Computed values

With r2SCAN, we obtain for the 121Sb nuclear gamma resonance (NGR) spectrum of tetragonal Ba2Pd4InSb3 in P-4m2 a ⟨δ⟩ relative to InSb of 0.80 mm/s.
With r2SCAN, we obtain for the 193Ir nuclear gamma resonance (NGR) spectrum of tetragonal Ir2PdZn4 in I4/mmm an isomer shift at Ir nuclei with respect to a metallic Ir absorber of -0.86 mm/s.